We ran transition-state theory on ωB97M-V//r2SCAN+rVV10 on the reaction SiMe3(NMe2) → SiMe3* + NMe2* (opening one of the surface's Si-O bonds; SiMe3(NMe2) = (dimethylamino)trimethylsilane) on OCH₃-functionalized α-cristobalite SiO₂(101) (4.9 groups nm⁻²) (1.63 nm² cell, gas at 10 Pa) (remark: r2SCAN+rVV10 missed its lab check on sticking probabilities; a lower path may exist; a lower, reacted state exists; the product can fall back, so it assumes a further step that takes 1 s; with estimated vibrations) and found that its log10(net TOF / s⁻¹) at 150 °C, without competing reactions is -38.4, its log10(net TOF / s⁻¹) at 250 °C, without competing reactions is -34.5, its log10(net TOF / s⁻¹) at 350 °C, without competing reactions is -31.8 and its log10(net TOF / s⁻¹) at 450 °C, without competing reactions is -29.8.
When the reaction O-H* + HfCp(OMe)3 → O-Hf(OMe)3* + CpH (HfCp(OMe)3 = (cyclopentadienyl)trimethoxohafnium) on β-Si₃N₄(0001) with surface group densities of 6.0 nm⁻² (OH) and 6.0 nm⁻² (NH) (1.50 nm² cell, gas at 10 Pa) is calculated with transition-state theory on rev-vdW-DF2//r2SCAN+rVV10 (remark: this method missed its lab check on sticking probabilities; a higher saddle may lie on the way; the slab has a lower form; with estimated vibrations), the log10(net TOF / s⁻¹) at 150 °C, without competing reactions is -4.9, the log10(net TOF / s⁻¹) at 250 °C, without competing reactions is -4.9, the log10(net TOF / s⁻¹) at 350 °C, without competing reactions is -4.9 and the log10(net TOF / s⁻¹) at 450 °C, without competing reactions is -4.8.